[WC] alpha-CsSnI3, +2.4% uniaxial strain parallel to [111]: energy relative to the unstrained cell = 0.932 meV/atom, uniaxial stress, positive in tension = 0.272 GPa